Simulation summary

Task: estimate the SevenNet-0 (machine-learned potential) result for InGaAlP3 in Cm (remark: without LO-TO splitting).
Answer: ω_max(Γ) 386 cm⁻¹

Task: estimate the DFT-PBE result for PbGe9 in Imm2 (remark: doubtful).
Answer: N(E) within ~0.2 eV of E_F 0.075 states/eV per atom

Task: estimate the rigid-ion Morse (force field) result for Ba2SrTi3O9 in Pmm2 (+1% [100] uniaxial strain, lateral dimensions fixed) (remark: doubtful).
Answer: energy difference ΔE with respect to the unstrained lattice 0.888 meV per atom and σ_uniaxial (tensile > 0) 2.228 GPa

Task: estimate the DFT-PBE result for GeSi3 in Pmm2 (at 4 GPa).
Answer: m_h* (harmonic average over directions) 0.197 m0

Task: estimate the DFT-r2SCAN result for ZnIn2SnO6 in P-6m2.
Answer: a 3.523 Å, c 11.86 Å, ρ 6.637 g/cm3, mean NN distance 2.040 Å, shortest Zn–neighbor distance in the first coordination shell 2.034 Å and first-shell Zn bond distance (max.) 2.071 Å

Q: What does AM05 give for CaFeSi2O6 hedenbergite (alternating spin-up and spin-down (001) planes)?
A: The largest on-site spin moment is 3.557 μB.

Q: What does PBE+D3(BJ) give for SbNbTe4 in P-6m2?
A: The volume per atom is 27.7 Å3/atom.

Task: estimate the GFN1-xTB (tight binding) result for ordered NiGe0.125Si0.875 in Pm (uniaxially strained by +3.6% along [001]) (remark: doubtful: it relaxed to a cell whose proportions differ from the given one's by over 8%).
Answer: volume per atom 14.0 Å3/atom

Q: What does PET-OMat-S (machine-learned potential) give for ordered In0.5Ga0.5N in R3m (remark: without LO-TO splitting)?
A: The ω_max(Γ) is 621 cm⁻¹.

Q: What does DFT-PBEsol give for GaAl2N3 in P-3m1 (+3.6% biaxial strain in the (10-10) plane)?
A: The c is 7.373 Å, the ρ is 5.005 g/cm3, the mean NN distance is 2.024 Å, the shortest Ga–neighbor distance in the first coordination shell is 2.061 Å, the first-shell Ga bond distance (max.) is 2.169 Å and the strain perpendicular to the (10-10) plane is -1.386 %.

Task: estimate the DFT-r2SCAN result for Ti4AlC2As in P-6m2.
Answer: volume per atom 13.6 Å3/atom

Task: estimate the MACE-MPA-0 (machine-learned potential) result for InAlO3 in Pm-3m (pressure: 3 GPa).
Answer: volume per atom 10.2 Å3/atom

Q: What does GW (G0W0@PBE) give for ordered Cd0.5Zn0.5Se0.5Te0.5 in P3m1 (constrained to the MgZnSeTe lattice)?
A: The calculated minimum vertical band gap is 1.596 eV.

Task: estimate the TPSS result for PbZnTe2 in R-3m (constrained to the SnZnTe2 lattice).
Answer: N(E) within ~0.2 eV of E_F 0.158 states/eV per atom and average electron speed at the Fermi level 5.837 10⁵ m/s

Task: estimate the PET-OMat-S (machine-learned potential) result for MoGe3 in Pm-3n (remark: without LO-TO splitting).
Answer: ω_max(Γ) 289 cm⁻¹

Q: What does DFT-PBEsol give for Li2HOI in Pnma?
A: The ε(0) is 4.9.